compound & symmetry & theory & remark & LiBaBi–LiBaSb mixing energy (P4/nmm endmembers as reference) [meV atom⁻¹] \\
\hline
Li4Ba4Bi3Sb & I4mm & TPSSh & doubtful: it includes the strain energy of another functional's geometry & -0.777 \\